Computed values

Compound & Space group & System & Theory & Remark & Result & experiment \\
\hline
wurtzite CdS & - & +1.2% (0001) biaxial strain & PBE0@PBE & - & calculated lowest direct band-gap energy E_dir 2.801 eV & unstrained CdS (hexagonal, P63mc): band gap = 2.42 eV \\
MnO & #166 & under uniaxial strain of +2% in the [112̄0] direction & DFT-PBEsol & - & net magnetization 0.00 μB per atom & - \\
RuCuGa₆ & #187 & - & DFT-PBE & doubtful & mean density of states in a window of roughly ±0.2 eV centred on EF 0.394 states/eV per atom & - \\
AgSbV₂O₆ & #146 & - & optB88-vdW & - & volume per atom 12.9 Å3/atom & - \\